Compound & Symmetry & Case & Method & Remark & Result \\
\hline
rock-salt chromium nitride & Fm$\bar{3}$m & (001)-oriented surface, 18.2 Å film & LDA & not the ground state; doubtful: it includes the strain energy of another functional's geometry & surface energy 1.7 J/m² \\
Ir$_{2}$In$_{5}$ & C2/c & (001)-oriented surface, 7.6 Å film & PBEsol & - & theoretical band gap 0.0 eV \\